Computed values

r2SCAN on r2SCAN+rVV10 geometries predicts that a Cl atom (in Cl2OV; bonded to V, and to Hf of the surface) of the adsorbed product of the step O-H* + VOCl3 → O-VOCl2* + HCl on hydroxylated monoclinic HfO₂(1̄11) surface (2.3 terminal OH/nm², 2.3 bridging OH/nm²) (at a coverage of 0.76/nm²) (remark: the product may have lower forms) has a Bader charge of Cl (ground state) of -0.59 e, a Bader charge of Cl (with the core hole, counting its charge) of 0.05 e and an adsorbate's gain of Bader electrons with the core hole (which overstates the charge transfer) of 0.26.
DFT (r2SCAN) gives a single Cl atom inserted into amorphous W₃₆Si₁₄N₅₀ (in one cell, at the most stable site, with nearby atoms W 2.51, N 2.67, N 2.69, W 2.72, N 2.82 Å away) (remark: a learned potential made the glass) a Bader charge of Cl of -0.58 e, a rough partial volume of Cl of 6.9 Å³ and a largest displacement of a host atom (one of N) of 1.07 Å.
r2SCAN on r2SCAN+rVV10 geometries predicts that a Cl atom (bonded to Sn; Cl-Sn 2.33 Å; one of 3 alike) of intact adsorbed SnCl4 on α-cristobalite SiO₂(101) surface with 2.4 OSi(CH3)3 and 2.4 OH groups per nm² (at a coverage of 0.61/nm²) (remark: one of several forms of this termination) has a Bader charge of Cl (ground state) of -0.51 e, a Bader charge of Cl (with the core hole, counting its charge) of 0.11 e, an adsorbate's gain of Bader electrons with the core hole (which overstates the charge transfer) of 0.13 and a range of the initial-state Cl 2p3/2 shifts over the like atoms (highest less lowest) of 0.06 eV.
r2SCAN on r2SCAN+rVV10 geometries gives a Cl atom (bonded to Nb) of intact adsorbed NbCl5 on pristine Ir(111) (at a coverage of 0.98/nm²) (remark: a charge-transfer final state, so the main line may lie higher) a Bader charge of Cl (with the core hole, counting its charge) of 0.03 e and an adsorbate's gain of Bader electrons with the core hole (which overstates the charge transfer) of 0.85.